{"formula": "2H-VTe2", "sg": "P6_3/mmc, No. 194", "xc": "HSEsol", "computed band gap [eV]": 0.0}
{"formula": "Si7Ge9", "sg": "P3m1, No. 156", "case": "under uniaxial strain of +1.6% in the [0001] direction", "xc": "r²SCAN", "lattice constant a [Å]": 3.911, "lattice constant c [Å]": 26.30, "density [g/cm³]": 4.053, "mean distance to the nearest neighbour [Å]": 2.408, "shortest distance from Si to its first shell of neighbours [Å]": 2.389, "longest distance from Si to its first shell of neighbours [Å]": 2.442}
{"formula": "LaLuSbTe", "sg": "R3m", "xc": "r²SCAN", "energy of formation [eV per atom]": -1.5}
{"formula": "Mn2SnS6", "sg": "P-3m1, No. 164", "xc": "r2SCAN+rVV10", "remark": "without LO-TO splitting", "top optical phonon [cm⁻¹]": 389}
{"formula": "Mg3Pd3In", "sg": "R-3m", "xc": "MS0", "remark": "doubtful: it includes the strain energy of another functional's geometry", "energy of formation [eV per atom]": -0.7}
{"formula": "CoK2O2F", "sg": "P-3m1, No. 164", "xc": "GGA-PBEsol", "energy of formation [eV per atom]": -1.6}
{"formula": "SbNO", "sg": "Cc, No. 9", "xc": "GGA-PBEsol", "remark": "without LO-TO splitting", "top optical phonon [cm⁻¹]": 843}
{"formula": "ScGa3Al2", "sg": "P-3m1", "xc": "GGA-PBEsol", "remark": "doubtful", "Drude plasma energy (mean over directions) [eV]": 4.176, "Drude plasma energy (in the basal plane) [eV]": 4.584, "resistivity times mean free path, ρλ (mean over directions) [10⁻¹⁶ Ω m²]": 23.78, "resistivity times mean free path, ρλ (along c) [10⁻¹⁶ Ω m²]": 31.95}